First-principles data

## InLaPt2 (space group #194), (0001) surface plane, outermost layer half a plane of Pt, subsurface In and, on the other side, outermost layer half a plane of Pt, subsurface La
r2SCAN results
mean specific surface energy: 1.08 J/m^2
tensile surface stress averaged over both faces and all in-plane directions: 1.2 N/m

## C15 HfNi2 (space group #227), (100) surface plane, outermost layer half a plane of Hf, subsurface 2 Ni
r2SCAN results
surface energy per unit area: 2.3 J/m^2

## Ag3AuSr2 (space group #8), (20-1) surface plane, outermost layer Ag, subsurface SrAg
r2SCAN results
workfunction: 3.3 eV

## Al2BaO4 (space group #19), (101) surface plane, outermost layer O, subsurface 2 Al, from the bulk band edges
r2SCAN results
ionization potential: 6.9 eV